Computed values

Formula, Symmetry, Method, Shear modulus μ [GPa], E-modulus [GPa]
Na4LiCu5O6F2, P21/m, r2SCAN meta-GGA, 36, 90
cubic Ba13O48Ta16, "Fm-3m, cubic", r2SCAN meta-GGA, 113, 284
tetragonal CoCu6Ni8, "I4/m, tetragonal", r2SCAN meta-GGA, 80, 211
tetragonal La32RuTe23, "I-4, tetragonal", r2SCAN+rVV10, 31, 79
rhombohedral Ge24HN31, "R3m, rhombohedral", r2SCAN meta-GGA, 158, 386
phenakite-type lithium molybdate, -, r2SCAN+U, 18, 49
Ta3WNS, P4mm, r2SCAN+rVV10, 103, 267
trigonal CLu2N2O2, "P-3m1, trigonal", r2SCAN meta-GGA, 29, 83
ScZrAl19B42, Pm, r2SCAN meta-GGA, 117, 292
CsSrDySe3, P21/c, r2SCAN meta-GGA, 22, 56
hexagonal N20Nb12Ta7, "P63/mmc, hexagonal", r2SCAN meta-GGA, 206, 510
NaLiBiSbSe4, P2/m, r2SCAN+rVV10, 26, 64